r2SCAN run on orthorhombic Cd2ZnTe3 [Imm2] finished: cell volume per atom = 32.9 Å^3/atom
rev-vdW-DF2 run on trigonal HfMoS2Te2 [P3m1], under biaxial strain of -0.8% in the (0001) plane finished: calculated band-gap energy = 0.00 eV